First-principles data

Calculations on LaAg3Ga (space group Cm) with r2SCAN meta-GGA yield a resistivity times mean free path along worst axis of 25.3 ×10⁻¹⁶ Ω m². Calculations on Ti5HfC6 (space group C2/m) with r2SCAN meta-GGA yield a resistivity times mean free path along worst axis of 25.8 ×10⁻¹⁶ Ω m². With r2SCAN meta-GGA, we obtain for TiIrPtAl (space group I-4m2) a resistivity times mean free path along worst axis of 87.1 ×10⁻¹⁶ Ω m². With r2SCAN meta-GGA, we obtain for TiTaGaC (space group P-6m2) a resistivity times mean free path along worst axis of 26.2 ×10⁻¹⁶ Ω m². With r2SCAN meta-GGA, we obtain for Zn2CoTi (space group Pmmn) a resistivity times mean free path along worst axis of 61.8 ×10⁻¹⁶ Ω m². Calculations on Al3ZnMg (space group P21/m) with r2SCAN meta-GGA yield a resistivity times mean free path along worst axis of 11.7 ×10⁻¹⁶ Ω m². With r2SCAN meta-GGA, we obtain for In2Au3Ag4 (space group P-1) a resistivity times mean free path along worst axis of 14.4 ×10⁻¹⁶ Ω m². Calculations on La3Ru2Zn (space group P4/mmm) with r2SCAN meta-GGA yield a resistivity times mean free path along worst axis of 24.5 ×10⁻¹⁶ Ω m².